At the DD-RSH-CAM level, K2NiF4-type Ca2SiO4 shows a calculated bandgap of 8.2 eV. At the DFT-HSE06 level, Mg2Pb3S3Se2 (space group R-3m) (-2% biaxial strain in the (10-10) plane) shows a calculated bandgap of 1.0 eV. At the mBEEF level, LaCo2Ge2 (space group I4/mmm) (in the LaAu2Ge2 lattice) shows a calculated bandgap of 0.0 eV. At the OFR2 level, TaPd2 (space group Immm) shows a calculated bandgap of 0.0 eV. According to DFT-HSE06, Ga3As3Te4Se2 (space group P-1) has a calculated bandgap of 0.0 eV. At the DFT-HSE06 level, ThCr2Si2-type LaCo2P2 (space group I4/mmm) shows a calculated bandgap of 0.0 eV. When it is measured, the band gap is 0 eV (a metal, no gap). According to DFT-HSE06, InSb-I (under uniaxial strain of +2% in the [110] direction) (remark: doubtful: the step to a band edge, which was taken from another method's bands, may not hold here) has a calculated bandgap of 0.2 eV. In experiments on unstrained InSb (sphalerite, F-43m), the band gap is 0.17 eV (300 K, direct). At the RS-DDH level, GeBi2Se4 (space group R-3m) shows a calculated bandgap of 0.7 eV. At the r²SCANh level, In2Al2PSb3 (space group P3m1) shows a calculated bandgap of 0.4 eV. At the DFT-r2SCAN level, Cu3Si2 (space group C2/m) shows a calculated bandgap of 0.0 eV. At the DD-r²SCANH level, BaTeF6 (space group Fm-3m) shows a calculated bandgap of 8.3 eV. At the WC level, MgHg2S3 (space group Cc) shows a calculated bandgap of 0.7 eV. According to DFT-HSE06, SrMg3O4 (space group Cmmm) (on the lattice of CaMg3O4) has a calculated bandgap of 5.4 eV. At the HISS+SOC level, BeZn3Se2Te2 (space group Pmm2) (under an applied pressure of 4.5 GPa) shows a calculated bandgap of 2.7 eV. According to DD-RSH-CAM, Mg3Cd3Se2Te4 (space group P3m1) has a calculated bandgap of 2.1 eV. According to WC, ScInN2 (space group P3m1) has a calculated bandgap of 1.4 eV.